Calculated properties

With PBE+rVV10L, we obtain for TaNbN in P4/nmm a DOS within ~0.2 eV of EF of 0.541 states/eV per atom.
With PBEsol, we obtain for a sheet of SnGeSb4Te4Se4 a mixing energy relative to isostructural SnGeSb4Te8 and SnGeSb4Se8 sheets of 16.09 meV atom⁻¹.
Calculations on a sheet of trigonal H2P2ZrO6 in P-3m1, no. 164 (1 layer) with LDA yield an ionization potential of 6.66 eV.
Calculations on the (11-20) surface of Al2PSb in P3m1 (12.3 Å film) with RPBE+D3 yield a computed smallest direct gap of 0.994 eV.